DFT results

At the MS2 level, VTiSiC₃ in P3m1, trigonal (sheared by +3.6% between the [11-20] and [1-100] axes) shows a DOS near EF (about ±0.2 eV) of 0.346 states/eV per atom.
At the rSCAN level, IrPtNi₂Ge₂ in P4mm, tetragonal shows a DOS near EF (about ±0.2 eV) of 0.456 states/eV per atom.
According to MACE-MPA-0 (machine-learned potential), ZnAl4P4S in R3m has an average volume per atom of 21 Å³/atom.
At the DFT (PBEsol) level, Cu₃Al in R-3m, rhombohedral shows a direction-averaged Drude plasma frequency of 6.995 eV, an ab-plane unscreened plasma frequency of 6.747 eV, a Drude ħω_p (c-axis component) of 7.465 eV, a ρ0λ averaged over transport directions of 9.354 10⁻¹⁶ Ω m², an ab-plane ρ × λ of 9.428 10⁻¹⁶ Ω m² and a ρλ product along [001] of 9.211 10⁻¹⁶ Ω m².